Computed values

## O vacancy plus H close to the interface between SiO2 and a polar face of GaN, depth 1.4 Å in a-SiO2 from interface 2 with the N face (000-1) of GaN
r²SCAN results
remark: one site in one model; one charge is only metastable; its depth differs with its charge; the same calculation in HSE06 missed its lab check
transition level above valence band of GaN (0/-1): 2.46 eV